Calculated properties

Task: estimate the HSE06 on r2SCAN+rVV10 geometries result for Pca21-phase HfO₂ with Ta on 12.5% and vacancies on 3.12% of the cation sites, the vacancies compensating the dopant charge (stress-free, single Hf₂₇Ta₄O₆₄ special quasirandom structure, collective polarization reversal through the nonpolar tetragonal intermediate) (remark: the tetragonal structure is distorted).
Answer: calculated band gap (at the transition state) 5.38 eV

Task: estimate the HSE06 result for LaCoGe₃ (space group No. 107) (r²SCAN geometry).
Answer: average Fermi velocity 6.69 ×10⁵ m/s

Q: What does LAK on r2SCAN geometries give for an In atom (neighbours O at 2.08, 2.16, 2.20, 2.25, 2.26 and 2.30 Å; nearest metal In at 3.09 Å; 4.39 Å from the defect) at an O vacancy holding two H (charge +1; as H2; the missing O was bonded to 2 In, 1 Ga and 1 Zn; nearest metals Ga at 2.0 Å, Zn at 2.6 Å, In at 2.8 Å, In at 3.1 Å and In at 3.6 Å) in amorphous mixed oxide of indium, gallium and zinc in the atomic proportions 3:2:1 (remark: a learned potential made the glass; it may ionize in a larger cell; this form is never the stable one in HSE06)?
A: The site-projected s spin magnetisation (PAW sphere) is 0.002 electrons, the p-orbital spin population in the atom's PAW sphere is 0.000 electrons and the d contribution to the atomic spin moment inside the PAW sphere is 0.000 electrons.

Q: What does r2SCAN give for an In atom (bonded to 5 O; 3.81 Å from the defect) at interstitial H (charge -1; as H on metal; nearest metals In at 2.0 Å, In at 2.0 Å, Zn at 2.4 Å, Zn at 2.9 Å and In at 3.1 Å) in reduced-density amorphous InGaZnO₄ (ρ = 5.53 g cm⁻³) (remark: not checked against measurements; a learned potential made the glass; usually not the lowest form at this charge; without the cell's charged background, about 0.2 eV higher per unit of positive charge; with the core hole its sign may differ)?
A: The In 1s binding energy shift without final-state effects, relative to the In average in the defect-free film is -0.34 eV and the initial-state ΔBE(In 1s) vs. the same atom without the defect is -0.10 eV.